Computed values

Q: What does r2SCAN+rVV10 give for the band of the Si-H stretch of SiH bonded to three Si (2 modes per cell) at the reacting site before the step SiH2Cl2(g) → SiH2Cl* + Cl* (at two bonded surface atoms (bare Si and bare Si)) on otherwise hydrogen-terminated Si(110) surface (1.3 nm² cell)?
A: The harmonic freq. (intensity-weighted avg.) is 2145 cm-1, the Morse-corrected vibrational frequency is 2064 cm-1 and the ν̃_harm with H replaced by ²H is 1542 cm-1.

Task: estimate the RPBE at r2SCAN's lattice result for F_O-Sn_Si in α-quartz silica (charge +1, C1 symmetry, local vibrational mode: the only one, mainly a stretch of Si-F, in a phonon gap) (remark: its lab check passed, but had no case like this; may lie within the host's longitudinal optical band).
Answer: harmonic vibrational wavenumber 861 cm-1